DFT results

crystal & symmetry & system & method & remark & conduction-band effective mass [mₑ] \\
\hline
LiZnP & F-43m & +1.5% uniaxial strain along [110] & SCAN & - & 0.33 \\
delafossite-type CuTaN$_{2}$ & - & - & r2SCAN meta-GGA & doubtful & 0.35 \\